DFT results

Q: What does RPBE//rev-vdW-DF2 give for Ru(CH2C(CH)CH2)(cymene) adsorbed on Ru(0001) (cymene: p-cymene) (remark: the same calculation in rev-vdW-DF2 missed its lab check)?
A: The formation energy (reference species: Ru(s), CH4(g), H2(g)) is 15.01 eV.

Q: What does PBE0-D3(BJ) give for the gas-phase reaction ZnH(nPr) → ZnH2 + propene (remark: not checked against measurements)?
A: The reaction enthalpy ΔHr at T = 298 K is 104.8 kJ/mol and the entropy change of the reaction at 298 K and 1 bar is 133 J/(mol K).

Q: What does r²SCAN + T-matrix give for Br on O's site in α-Al2O3 in R-3c (charge +1) (remark: not checked against measurements; the defect's scattering is probably a little low; a weak resonance can come from the cell's size)?
A: The resonance frequency for phonon scattering is 4.1 THz.

Q: What does r²SCAN ΔSCF on r²SCAN+rVV10 geometries give for a B atom (in BCl2; bonded to 2 Cl, and to N of the surface) of reacted BCl3 (split into BCl2 (on N) and Cl (on Ga)) on clean GaN(10-10) slab (coverage 1.01 per nm²) (remark: its lab check passed, but had no case like this; other products may be lower; less sure, as electrons probably drifted into a level that the hole pulls down)?
A: The B 1s core-level binding energy (CLBE, from the surface's pre-adsorption vacuum level, aligned to one measured peak) is 197.62 eV.

Task: estimate the PBEsol ΔSCF on r²SCAN+rVV10 geometries result for a surface Al atom (bonded to 6 Ru and 3 Al, and to Cl of the adsorbate; level with the adsorbate-free surface's top heavy atom) beside reacted ClF3 (split into Cl (on Al and Ru), F (on Al and Ru) and 2 × F (on Al)) on clean RuAl(110) slab (coverage 1.00 per nm²) (remark: its lab check passed, but had no case like this; other products may be lower).
Answer: Al 2p3/2 binding energy shift relative to the substrate peak 0.64 eV

Q: What does DD-RSH-CAM give for a Zn dopant on a Ga site (Zn_Ga) in monoclinic Ga2O3 (on the 4i site with 4 O neighbours at a mean 1.85 Å) (remark: a lower state may be missing; the host's gap may be too wide; this method missed its lab check)?
A: The (0/+1) level relative to the valence band maximum is 1.95 eV, the (0/+1) level's depth below the conduction band minimum is 3.80 eV, the (−1/0) level relative to the valence band maximum is 2.25 eV and the (−1/0) level's depth below the conduction band minimum is 3.49 eV.
When Ga2O3 (β, C2/m) is measured, the defect level above the valence band is 0.79 eV (film, for Zn, deep acceptor, Zn on Ga site, Mg-Zn co-doped, optical absorption).

Task: estimate the B2GP-PLYP-D3(BJ)//ωB97X-D3(BJ) result for dissociative electron capture by gaseous NiCl2(AsH3) to form the NiCl2⁻ anion and neutral AsH3 (remark: not checked against measurements).
Answer: 0 K thermochemical threshold energy -2.73 eV

Task: estimate the rev-vdW-DF2 result for AlHCl* → AlH* + Cl* on Rh(111) (remark: the barrier may be far too high, as the path may not begin at the reactant's lowest pose).
Answer: r(Al···Cl) of the scissile bond in the transition structure 2.59 Å, modulus of the imaginary harmonic frequency of the transition structure on a rigid slab 102 cm-1, net atomic Bader charges summed over the adsorbate in the transition state 0.78 e and ZPVE correction to the forward barrier height -0.01 eV

Q: What does transition-state theory on rev-vdW-DF2//r²SCAN+rVV10 give for the etch step (*Si)SiF3 + HCl(g) → *SiH + SiClF3(g) (HCl breaking the last Si-Si back bond; once the site has reacted with 2 F2) on Si(111), with one F on each top Si atom (1.15 nm² cell) (remark: r2SCAN+rVV10 missed its lab check on barriers; a lower path may exist; an adsorbed atom starts beneath the surface; other bonds change too)?
A: The base-10 logarithm of the reaction rate in s⁻¹ per unoccupied site, starting from the gaseous reactant at 1 Torr and 25 °C is -20.1, the base-10 logarithm of the reaction rate in s⁻¹ per unoccupied site, starting from the gaseous reactant at 1 Torr and 250 °C is -10.3 and the base-10 logarithm of the reaction rate in s⁻¹ per unoccupied site, starting from the gaseous reactant at 1 Torr and 600 °C is -4.9.

Task: estimate the RPBE on rescaled r²SCAN geometries result for one B atom captured by the Si monovacancy in nickel silicide (Ni3Si) in Pm-3m (B next to 12 Ni, including the vacancy's formation, B taken from α-rhombohedral B, removed Si referred to the pure element) (remark: not checked against measurements).
Answer: solution energy without ZPE correction 2.36 eV

Task: estimate the LAK on r²SCAN geometries result for an O atom (neighbours In at 2.06 Å (which has 4 O), In at 2.15 Å (4 O), In at 2.24 Å (6 O); 3.65 Å from the defect) at an O vacancy holding one H (charge 0; as H on metal; the missing O was bonded to 1 In, 2 Ga and 1 Zn; nearest metals In at 1.8 Å, Ga at 2.0 Å, Zn at 2.2 Å, Ga at 2.5 Å and Ga at 3.5 Å) in In-Ga-Zn oxide (amorphous, 3:2:1 metal atomic ratio) (remark: not checked against measurements; a learned potential made the glass; it may ionize in a larger cell; this form is never the stable one in HSE06).
Answer: A_iso(¹⁷O) -46.6 MHz, ¹⁷O hyperfine tensor eigenvalue closest to zero -36.5 MHz, intermediate-magnitude principal component of the oxygen-17 hyperfine interaction -36.9 MHz and largest-magnitude principal value of the ¹⁷O hyperfine tensor -66.4 MHz

Q: What does DFT-PBEsol give for Hf0.5Zr0.5O2 (polar orthorhombic Pca2₁) doped with Ca on 3.12% of the cation sublattice and charge-balanced by vacancies on 1.56% of O sites ((111) film at +2% biaxial strain, one quasi-random Zr16Hf15CaO63 cell, single domain, axis 1 the long one and 3 along the polarization as counted from fluorite) (remark: not checked against measurements)?
A: The elastic stiffness C11 is 291 GPa, the elastic stiffness C22 is 358 GPa, the elastic stiffness C33 is 360 GPa, the elastic stiffness C23 is 115 GPa, the elastic stiffness C13 is 88 GPa and the elastic stiffness C12 is 112 GPa.

Task: estimate the DD-RSH-CAM result for Li on In's site in zinc-blende InP in F-43m (remark: a further charge may be stable).
Answer: most positive thermodynamically stable charge state 0.00 e and lowest thermodynamically stable charge state -2 e

Task: estimate the DD-r²SCAN result for F on O's site next to W on Hf's site in HfZrO4 in Pc (an ordered alloy, in its lowest form at each charge) (remark: not checked against measurements).
Answer: (0/+1) level relative to the valence band maximum 4.84 eV, pressure coefficient of ε(+1/0) − EV 34 meV/GPa and pressure derivative of the (+1/0) level depth below the conduction-band minimum -21 meV/GPa

Task: estimate the HSE06 on r²SCAN geometries result for a Zn atom (bonded to 4 O; to 5 O without the defect; 2.24 Å from the defect) at an O vacancy holding one H (charge +1; as H on metal; the missing O was bonded to 2 In and 1 Zn; nearest metals In at 2.0 Å, In at 2.1 Å, Zn at 2.2 Å, Zn at 3.1 Å and Ga at 3.2 Å) in low-density a-InGaZnO4 (ρ = 5.24 g/cm³) (remark: such values missed their lab check; a learned potential made the glass).
Answer: QCC C_Q for Zn-67 25.4 MHz

Task: estimate the rev-vdW-DF2//r²SCAN+rVV10 result for the reaction N-H* + InMe3 → N-InMe2* + CH4 (first ligand exchange) on NH2-terminated α-cristobalite SiO2(101) (4.9 groups per nm²) (1.63 nm² cell) (remark: r2SCAN+rVV10 missed its lab check on barriers; the surface is metastable, as it has a lower form).
Answer: intrinsic activation energy (adsorbed state to transition state) 1.26 eV, TS energy relative to isolated reactants 0.26 eV and reverse barrier from the adsorbed products 1.55 eV

Q: What does ωB97M-V//r²SCAN+rVV10 give for RuCp2 adsorbed on hydroxylated monoclinic ZrO2(-111), with 4.5 bridging OH per nm² (coverage 0.75 per nm², intact) (remark: not checked against measurements)?
A: The ΔE_ads (negative means binding) is -0.93 eV.

Task: estimate the ωB97X-D3(BJ) result for the transition state of the gas-phase insertion SiH2Cl2 + SiF2 → SiH2ClSiClF2 (singlet path).
Answer: breaking Si–Cl bond length 2.32 Å, Mayer bond order (MBO) of the Si–Cl bond being broken 0.65, length of the forming Si–Si bond 2.44 Å, Mayer bond-order index for the developing Si-Si bond 0.79, Si···Cl separation in the nascent bond 2.28 Å and Si–Cl Mayer bond order (forming bond) 0.70

Q: What does harmonic transition-state theory on optB88-vdW//rev-vdW-DF2 give for F atom transfer from adsorbed SiFI3 to the Si-terminated C54-TiSi2(111) surface, leaving SiI3* (remark: the same calculation in rev-vdW-DF2 missed its lab check on barriers; the path may rise further; only an estimate, as no saddle converged; further bonds break past the saddle)?
A: The base-10 logarithm of the forward reaction rate constant in s⁻¹ at 200 °C is 9.1, the base-10 logarithm of the forward reaction rate constant in s⁻¹ at 300 °C is 9.7, the base-10 logarithm of the forward reaction rate constant in s⁻¹ at 400 °C is 10.1, the log10 of the reverse reaction rate per site in s⁻¹ at unit coverages and 300 °C is 3.1 and the log10 of the reactive sticking coefficient at 300 °C is -1.5.

Q: What does DFT-HSE06 give for diffusion of the C_O-v_O complex in monoclinic HfO2 (path: the lowest for long-range travel along one line, charge 0) (remark: not checked against measurements)?
A: The lowest principal value of the migration dipole tensor, P_saddle − ⟨P_ground⟩ with the ground state averaged over its orientations (positive when it dilates the lattice) is -13.2 eV, the intermediate principal value of the saddle-point elastic dipole tensor relative to the orientation-averaged ground state (positive = expansive) is 14.2 eV and the highest principal value of the activation elastic dipole tensor (saddle point minus orientation-averaged ground state, positive for expansion) is 19.9 eV.

Q: What does r²SCAN-D4/SMD//B3LYP-D4 give for the aqueous cleavage of the Si-O bond of Si(OH)2-O in the ring Si(OH)2O(SiH2O) (a cluster model of strained SiO2) by F⁻ (3 further explicit waters, etchant at 1 mol/L, associative path) (remark: this method missed its lab check)?
A: The Gibbs free energy of association of the separated reactants into the reactant complex at 25 °C is -0.8 kJ/mol, the ΔG_TS1 relative to the sum of the isolated reactants (Si–F bond making, T = 25 °C) is 15.9 kJ/mol, the G(adduct intermediate) − G(separated reactants) at 25 °C is -34.8 kJ/mol, the G(TS2) − G(separated reactants) for the Si–O bond-breaking step at 25 °C is -35.0 kJ/mol and the free energy of the product complex with respect to the isolated reactants at 25 °C is -85.1 kJ/mol.

Task: estimate the r²SCAN + SOC result for the Ba-Pt compound BaPt in P6_3/mmc (r2SCAN structure).
Answer: G/A (ballistic) across (0001) 0.128 ×10¹⁵ S/m², G/A (ballistic) across (10-10) 0.130 ×10¹⁵ S/m², G/A (ballistic) across (11-20) 0.130 ×10¹⁵ S/m² and G/A (ballistic) across (10-11) 0.141 ×10¹⁵ S/m²

Q: What does r²SCAN-D4//ωB97X-D3(BJ) give for the abstraction Al(CH3)2Cl(g) + CH3(g) → Al(CH2)(CH3)Cl(g) + CH4(g) (remark: the same calculation in ωB97M-V missed its lab check on activation energies)?
A: The enthalpic barrier at 298 K from infinitely separated reactants along the doublet reaction path is 30.9 kJ/mol.

Q: What does a collision-limit estimate on ωB97M(2)//PBE0-D3(BJ) give for the gas-phase reaction SbCl2I → SbCl2 + I (remark: not checked against measurements)?
A: The log10 of the upper-bound first-order rate constant (s⁻¹) in the high-pressure limit at 200 °C is -6.9, the log10 of the upper-bound first-order rate constant (s⁻¹) in the high-pressure limit at 300 °C is -2.9 and the log10 of the upper-bound first-order rate constant (s⁻¹) in the high-pressure limit at 400 °C is 0.0.

Q: What does HSE06 + Boltzmann transport with a constant relaxation time give for monoclinic Ni3Ta (r2SCAN structure, axes a < b < c) (remark: the same calculation in r2SCAN missed its lab check on Hall coefficients for a constant mean free path; the mean Hall coefficient's sign depends on the scattering that is assumed; so anisotropic that a polycrystal's value can lie far from the mean)?
A: The direction-averaged initial slope dρ_H/dB of the ordinary Hall resistivity at 295 K (negative if electron-like) is 4.72 ×10⁻¹⁰ m³/C.

Q: What does r²SCAN+rVV10 on r²SCAN geometries give for an interstitial Sb atom in OSG (SiCOH) with two methyl groups per three Si atoms (charge 0, mean over cells' lowest sites) (remark: not checked against measurements; the glass is a bond-switching model)?
A: The solution energy with respect to elemental bulk Sb is 2.03 eV and the solution energy relative to a free Sb atom is -0.76 eV.

Q: What does scalar-relativistic LDA give for a two-atom system of uncharged Sr and Pb in free space (lowest electronic state found, relative to the separate atoms) (remark: not checked against measurements)?
A: The energy relative to the separated atoms at R = 0.8 Å is 713.8 eV, the energy relative to the separated atoms at R = 0.9 Å is 441.3 eV and the energy relative to the separated atoms at R = 1 Å is 280.7 eV.

Task: estimate the PBEsol on rescaled r²SCAN geometries result for the Ta_Cu-H_i pair in Cu in Fm-3m (108-site supercell) (remark: not checked against measurements; only an order of magnitude, with no vibrational entropy).
Answer: equilibrium log₁₀[c_pair/(c1 c2)] in dilute solution at 100 °C (c1 and c2 for unpaired atoms, all concentrations per host atom) 1.8 and equilibrium log₁₀[c_pair/(c1 c2)] in dilute solution at 400 °C (c1 and c2 for unpaired atoms, all concentrations per host atom) 1.7

Task: estimate the ωB97X-D3(BJ) result for the transition state of the gas-phase protolysis Pt(CH3)3Cp + HCl → Pt(CH3)2CpCl + CH4 (singlet path, step 1 of 2).
Answer: H–C separation for the bond created by the reaction 1.26 Å and Mayer bond order for the hydrogen–carbon bond established in the course of the reaction 0.53

Task: estimate the rev-vdW-DF2//r²SCAN+rVV10 result for the reaction N-H* + SiH3Cl → N-SiH3* + HCl on NH2/OH/NH-terminated amorphous Si2N2O (1.7, 3.4 and 3.4 groups/nm², respectively) (1.18 nm² cell) (remark: r2SCAN+rVV10 missed its lab check on barriers; its edge-sharing tetrahedra may be unusually reactive; one patch of a glass that a learned potential made; the saddle may be that of another motion; the slab has a lower form).
Answer: barrier height measured from the adsorbed state 0.63 eV and ETS relative to the separated reactants 0.24 eV

Task: estimate the PBEsol + transition-state theory with r²SCAN vibrations result for Ca_Al–V_Al defect complex in Al-Ca compound Al4Ca in I4/mmm (remark: the same calculation in r2SCAN missed its lab check on diffusion in compounds).
Answer: lg D of the migrating defect in the [001] direction (c axis), D in cm² s⁻¹, 300 °C -19.1

Task: estimate the scalar-relativistic r²SCAN result for a two-atom system of uncharged N and La in free space (lowest electronic state found).
Answer: highest occupied one-electron energy level at an internuclear separation of 1.1 Å -2.73 eV, highest occupied one-electron energy level at an internuclear separation of 1.2 Å -3.10 eV, highest occupied one-electron energy level at an internuclear separation of 1.3 Å -3.41 eV, highest occupied one-electron energy level at an internuclear separation of 1.4 Å -3.58 eV and highest occupied one-electron energy level at an internuclear separation of 1.5 Å -3.63 eV